Calculated properties

tetragonal Ge<sub>2</sub>Mg<sub>2</sub>Th (P4/mmm) by r2SCAN → volume per atom 21.4 Å^3/atom
L21 AlAu<sub>2</sub>Sc by r2SCAN → shear modulus 22 GPa, E-modulus 64 GPa